Simulation summary

Within r²SCAN, with faces that a learned potential relaxed and DFT didn't, the calcium dysprosium ruthenium silicide CaDyRu2Si2 [P4/nmm] is found to have a formation energy of a 5 nm particle, from slabs that a learned potential relaxed and DFT didn't of -0.585 eV per atom.
Within r²SCAN, with faces that a learned potential relaxed and DFT didn't, 3R-AgNiO2 is found to have a formation energy of a 5 nm particle, from slabs that a learned potential relaxed and DFT didn't of -0.710 eV per atom.
Sr5Si2IF [I4/mcm] (face: (0 0 1)) was studied in r²SCAN, with faces that a learned potential relaxed and DFT didn't, where its formation energy of a 5 nm particle, from slabs that a learned potential relaxed and DFT didn't equals -1.150 eV per atom.
Within r²SCAN+rVV10, with faces that a learned potential relaxed and DFT didn't, Cs2Ge3Te4 [P-3] is found to have a formation energy of a 5 nm particle, from slabs that a learned potential relaxed and DFT didn't of -0.379 eV per atom.
Within r²SCAN+rVV10, with faces that a learned potential relaxed and DFT didn't, In4S3 [Pnnm] is found to have a formation energy of a 5 nm particle, from slabs that a learned potential relaxed and DFT didn't of -0.481 eV per atom.
Sn6Nb5S16 [Cm] was studied in r²SCAN+rVV10, with faces that a learned potential relaxed and DFT didn't, where its formation energy of a 5 nm particle, from slabs that a learned potential relaxed and DFT didn't equals -0.811 eV per atom.
Within r²SCAN+rVV10, with faces that a learned potential relaxed and DFT didn't, Cs2CuBi [Cmcm] is found to have a formation energy of a 5 nm particle, from slabs that a learned potential relaxed and DFT didn't of -0.220 eV per atom.
Within r²SCAN+D4, with faces that a learned potential relaxed and DFT didn't, Sc2C [R-3m] is found to have a formation energy of a 5 nm particle, from slabs that a learned potential relaxed and DFT didn't of -0.374 eV per atom.
Within r²SCAN+rVV10, with faces that a learned potential relaxed and DFT didn't, KZr8Ge8Sb4Te4 [Cmmm] is found to have a formation energy of a 5 nm particle, from slabs that a learned potential relaxed and DFT didn't of -0.670 eV per atom.
the titanium silicide Ti5Si3 [P6_3/mcm] (face: (0 0 1)) was studied in r²SCAN, with faces that a learned potential relaxed and DFT didn't, where its formation energy of a 5 nm particle, from slabs that a learned potential relaxed and DFT didn't equals -0.511 eV per atom.
Na2Ge3P3 [C2/m] was studied in r²SCAN, with faces that a learned potential relaxed and DFT didn't, where its formation energy of a 5 nm particle, from slabs that a learned potential relaxed and DFT didn't equals -0.213 eV per atom.
the Pt-Ga compound Pt2Ga3 [P-3m1] (face: (0 0 1)) was studied in r²SCAN+rVV10, with faces that a learned potential relaxed and DFT didn't, where its formation energy of a 5 nm particle, from slabs that a learned potential relaxed and DFT didn't equals -0.457 eV per atom.
LiNb8B3O8 [P-3m1] (face: (0 0 1)) was studied in r²SCAN, with faces that a learned potential relaxed and DFT didn't, where its formation energy of a 5 nm particle, from slabs that a learned potential relaxed and DFT didn't equals -1.688 eV per atom.
pyrochlore Gd2Hf2O7 (face: (1 0 0)) was studied in r²SCAN, with faces that a learned potential relaxed and DFT didn't, where its formation energy of a 5 nm particle, from slabs that a learned potential relaxed and DFT didn't equals -3.638 eV per atom.
Within r²SCAN, with faces that a learned potential relaxed and DFT didn't, the hafnium tantalum carbide HfTa3C4 [Pm-3m] is found to have a formation energy of a 5 nm particle, from slabs that a learned potential relaxed and DFT didn't of -0.580 eV per atom.
the W-Ru-Zn compound WRu2Zn [Fm-3m] (face: (1 0 0)) was studied in PBEsol, with faces that a learned potential relaxed and DFT didn't, where its formation energy of a 5 nm particle, from slabs that a learned potential relaxed and DFT didn't equals 0.247 eV per atom.